Calculated properties

Crystal, Space group, System, Method, Remark, Result
C₂H₆Hg, "P2₁/c, #14", constrained to the C₂H₆Zn lattice, r²SCAN+D3(BJ), doubtful, harmonic mean of the directional hole effective masses 1.216 m_0
1:2 ordered perovskite barium magnesium tantalate, -, under an applied pressure of 9 GPa, AM05, doubtful, harmonic mean of the directional hole effective masses 1.220 m_0
AgTlBr₂Cl₂, "Cm, #8", -, rev-vdW-DF2, -, harmonic mean of the directional hole effective masses 1.218 m_0
titanium tin platinum sulfide (TiSnPtS₆), "R3, #146", -, rev-vdW-DF2, -, harmonic mean of the directional hole effective masses 0.996 m_0
Cs2InSb, P21/m, +0.5% uniaxial strain along [010], revTPSS, -, harmonic mean of the directional hole effective masses 1.244 m_0
TeAsI, "P2₁/m, #11", ε_biax = +2.4% in the (100) plane, rev-vdW-DF2, -, harmonic mean of the directional hole effective masses 0.490 m_0; energy difference ΔE with respect to the unstrained lattice 5.596 meV atom⁻¹; avg. in-plane stress (+ = tension) 1.118 GPa
hafnium aluminum fluoride (HfAl₂F₈), "C2/m, #12", constrained to the HfGa₂F₈ lattice, DFT (LDA), -, harmonic mean of the directional hole effective masses 1.666 m_0
MgGa2SiO6, R3, -, DFT (r2SCAN), -, harmonic mean of the directional hole effective masses 1.794 m_0; median of the optical transition energies 12.22 eV
Ag₃GeF₇, "R3m, #160", -, DFT (r2SCAN), doubtful, harmonic mean of the directional hole effective masses 3.922 m_0
Bi₂OS₂, "P4/nmm, #129", -, TASK, -, harmonic mean of the directional hole effective masses 0.204 m_0
SrCu₃Si₄O₁₂, "Im-3, #204", -, DFT (PBEsol), doubtful, harmonic mean of the directional hole effective masses 4.453 m_0
C₄H₁₀Te, "P1, #1", -, MS-PBEl, -, harmonic mean of the directional hole effective masses 3.555 m_0
C₁₈H₁₅BrF₃NO, "P1, #1", -, rVV10, doubtful: the cell isn't fully relaxed, harmonic mean of the directional hole effective masses 4.017 m_0
rubidium lithium gold hydride (Rb₂LiAuH₆), "I4/mmm, #139", -0.5% uniaxial deformation along [100], GLLB-SC, doubtful, harmonic mean of the directional hole effective masses 1.176 m_0
TiGeO₄, "I-4, #82", "(001) in-plane biaxial strain of +1.5%, no out-of-plane cell relaxation", DFT (PBEsol), doubtful, harmonic mean of the directional hole effective masses 3.047 m_0
CH₃F, "P2₁/c, #14", under an applied pressure of 4 GPa, DFT (LDA), "doubtful: the cells may differ in a second way, such as a distortion that only some of them made, so their differences needn't come from the stated change", harmonic mean of the directional hole effective masses 2.125 m_0